With r2SCAN, we obtain for cubic antiperovskite BiCa<sub>3</sub>N (gap: own, wavelength: 589, thickness: 500) a computed height of the onset of absorption above the band gap of 0.02 eV, a computed Kane energy of the transition across the least direct gap of 2.08 eV, a refractive index at 589 nm of 3.31 and a birefringence at 589 nm of 0.000. Calculations on quadruple perovskite Cr<sub>4</sub>Cu<sub>3</sub>LaO<sub>12</sub> with r2SCAN+U yield a computed height of the onset of absorption above the band gap of 0.15 eV, a birefringence at 589 nm of 0.000 and a refractive index at 589 nm of 2.32.